Simulation summary

1. single-layer WS2 contacted by Tl(10-10): r2SCAN+rVV10 change in vacuum level upon adsorption of the 2D material 0.520 eV
2. PbClF(001)/ThOTe(001): r2SCAN+rVV10 work of separation W_sep 0.479 J/m², shortest interatomic distance across the interface 3.40 Å, potential step due to the interface dipole 0.204 eV
3. Al-terminated V2AlC(0001) (211 MAX structure)–In(101) interface: r2SCAN+rVV10 work of separation W_sep 1.70 J/m², work of adhesion Wad (at most 2γ_metal) 1.03 J/m², contact angle (CA) 0 °, equilibrium interface separation deq 2.54 Å
4. P4/nmm PbClF(001) on Amm2 BaTiO3(010), fit 3: r2SCAN+rVV10 work of separation W_sep 0.845 J/m², shortest interatomic distance across the interface 2.43 Å, potential step due to the interface dipole 0.824 eV
5. single-layer GaS contacted by Pt(111): r2SCAN+rVV10 with HSE06 band edges (remark: this method failed a lab check: a barrier's change between two contacts, against spectra) n-type SBH 1.10 eV, p-type SBH 2.17 eV
6. single-layer PtTe2 contacted by TiS2: r2SCAN+rVV10 unrelaxed work of separation W_sep 0.311 J/m², interfacial separation d_int 3.29 Å, WF of the contact 5.92 eV, change in vacuum level upon adsorption of the 2D material -1.00 eV
7. Ta4NiP (P4/mcc): r2SCAN meta-GGA cell volume per atom 15.4 Å³ per atom
8. SnO2(110) deposited on TlBr(110): r2SCAN+rVV10 with HSE06 band edges valence band offset ΔEv (positive if lower in TlBr) -1.81 eV, conduction band offset ΔEc (positive if lower in TlBr) -0.806 eV
9. Fm-3m Li2Te(111) on Cc Ga2Se3(010): r2SCAN+rVV10 with HSE06 band edges valence band offset ΔEv (positive if lower in Ga2Se3) -0.0379 eV, conduction band offset ΔEc (positive if lower in Ga2Se3) 0.826 eV
10. SrF2(111)/BaI2(001): r2SCAN+rVV10 work of separation W_sep 0.287 J/m², shortest interatomic distance across the interface 2.51 Å, potential step due to the interface dipole -0.460 eV
11. ZnO2H2(010) deposited on WS2(0001): r2SCAN+rVV10 with HSE06 band edges valence band offset ΔEv (positive if lower in WS2) -2.05 eV, conduction band offset ΔEc (positive if lower in WS2) 1.37 eV
12. Au(111)/cubic C(100), coincidence cell 3: r2SCAN+rVV10 shortest interatomic distance across the interface 2.15 Å, potential step due to the interface dipole -0.123 eV
13. ZnTe(110)/ScPdSb(100), coincidence cell 3: r2SCAN+rVV10 work of separation W_sep 0.689 J/m², shortest interatomic distance across the interface 2.60 Å, potential step due to the interface dipole 0.513 eV
14. MgO2H2(0001) deposited on BeTe(110): r2SCAN+rVV10 with HSE06 band edges valence band offset ΔEv (positive if lower in BeTe) -0.249 eV, conduction band offset ΔEc (positive if lower in BeTe) 3.91 eV
15. GaSb(100) deposited on YNiSb(100), coincidence cell 3: r2SCAN+rVV10 with HSE06 band edges valence band offset ΔEv (positive if lower in YNiSb) 0.206 eV, conduction band offset ΔEc (positive if lower in YNiSb) 0.419 eV
16. Gd3Si5 on ZnSe(001): r2SCAN meta-GGA specific interfacial energy -0.837 J/m²
17. WO3(001) deposited on cubic HfO2(110): r2SCAN+rVV10 with HSE06 band edges valence band offset ΔEv (positive if lower in HfO2) -1.48 eV, conduction band offset ΔEc (positive if lower in HfO2) -5.25 eV
18. CrO2(110)/ZnTe(110): r2SCAN+rVV10 shortest interatomic distance across the interface 1.94 Å, potential step due to the interface dipole 0.594 eV
19. Pd5B2(100)/BeTe(110): r2SCAN+rVV10 shortest interatomic distance across the interface 2.21 Å, potential step due to the interface dipole 0.244 eV
20. Mg3Sb2(0001) deposited on ε-GaSe(0001): r2SCAN+rVV10 with HSE06 band edges valence band offset ΔEv (positive if lower in GaSe) 1.71 eV, conduction band offset ΔEc (positive if lower in GaSe) 0.444 eV
21. CaO(100)/La2SiO5(100): r2SCAN+rVV10 work of separation W_sep 0.811 J/m², shortest interatomic distance across the interface 2.40 Å, potential step due to the interface dipole -0.196 eV
22. W6RuC7 (P-6): r2SCAN meta-GGA shear modulus 283 GPa, modulus of elasticity in tension 686 GPa
23. interface of Ge with GaAsP (P fraction 0.3125), coherently strained to (110)-oriented GaAs: HSE06 + SOC valence band offset ΔEv (positive if lower in GaAs0.6875P0.3125) 0.672 eV, computed energy gap of Ge 0.711 eV, computed energy gap of GaAs0.6875P0.3125 1.50 eV
24. CoPt(101)/Ta2Te3(20-1): r2SCAN+rVV10 work of separation W_sep 1.13 J/m², shortest interatomic distance across the interface 2.55 Å, work function difference (CoPt minus Ta2Te3) 0.328 eV
25. I4/mmm In(101) on P-3m1 Hf2N2S(01-11): r2SCAN+rVV10 shortest interatomic distance across the interface 2.30 Å, potential step due to the interface dipole -0.0869 eV
26. MgHf2InB4 (Pmm2): r2SCAN meta-GGA magnetic moment 0.00 μB per atom
27. rhombohedral MoS2(0001) deposited on KAgO(101): r2SCAN+rVV10 with HSE06 band edges valence band offset ΔEv (positive if lower in KAgO) -0.263 eV, conduction band offset ΔEc (positive if lower in KAgO) -1.81 eV
28. Sb2Se3(101)/Cu2SiSe3(010): r2SCAN+rVV10 work of separation W_sep 0.278 J/m², shortest interatomic distance across the interface 2.43 Å, potential step due to the interface dipole -0.388 eV
29. P63/mmc MoS2(0001) on P-4m2 AlInP2(100) [zincblende (110)], fit 3: r2SCAN+rVV10 work of separation W_sep 0.279 J/m², shortest interatomic distance across the interface 3.24 Å, potential step due to the interface dipole 0.0518 eV
30. hexagonal Si3N4(0001)/CdCl2(0001): r2SCAN+rVV10 work of separation W_sep 0.278 J/m², shortest interatomic distance across the interface 2.95 Å, potential step due to the interface dipole 0.752 eV
31. R-3m RbTmS2(10-14) on Cmc21 Mg2PN3(100): r2SCAN+rVV10 with HSE06 band edges (remark: 4f levels left out) valence band offset ΔEv (positive if lower in Mg2PN3) -0.300 eV, conduction band offset ΔEc (positive if lower in Mg2PN3) -2.27 eV
32. In4BrF3 (P1): r2SCAN+rVV10 calculated density 5.32 g/cm³, crystal binding energy relative to isolated atoms 3.38 eV atom⁻¹